Simulation summary

Formula; Space group; Case; Theory; Result
Ag1 Ti4 Zn1; P4/mmm; -; AM05; near-Fermi-level density of states (DOS, window half-width ≈ 0.4 eV) 0.791 states/eV per atom
Co3 Ta4; P6/mmm; neutral B interstitial, cell size N_atoms = 28; HISS; near-Fermi-level density of states (DOS, window half-width ≈ 0.4 eV) 0.456 states/eV per atom
L12 VPd3; -; Y substituting for vanadium, 1/8 substitution; r2SCAN+rVV10; "near-Fermi-level density of states (DOS, window half-width ≈ 0.4 eV) 0.785 states/eV per atom; spin polarization near EF 55.91 %; net μ_spin per cell 10.04 μ_B; largest on-site spin moment 1.766 μ_B"
Al2 Ga3 Y1; P-3m1; -; LDA; near-Fermi-level density of states (DOS, window half-width ≈ 0.4 eV) 0.254 states/eV per atom